Computed values

Crystal & Symmetry & Functional & Plasma energy ħω_p [eV] & Root-mean-square Fermi velocity [×10⁵ m/s] & λ × ρ0 [×10⁻¹⁶ Ω m²] & Minimum unscreened plasma frequency [eV] & Maximum plasma energy ħω_p [eV] & ρλ along the most favorable axis [×10⁻¹⁶ Ω m²] \\
\hline
kappa-phase BRe4Zr9 & - & r²SCAN & 1.91 & 2.06 & 30.2 & 1.62 & 2.39 & 19.1 \\
IrRh9V2 & P4/mmm & r²SCAN & 4.81 & 3.47 & 8.45 & 4.12 & 5.11 & 7.51 \\
GaIr4La2Sn3 & P-4m2 & r²SCAN & 3.52 & 3.91 & 17.0 & 2.49 & 3.94 & 14.0 \\
Pd8Ru & I4/mmm & r²SCAN & 5.65 & 4.50 & 9.23 & 5.60 & 5.75 & 8.76 \\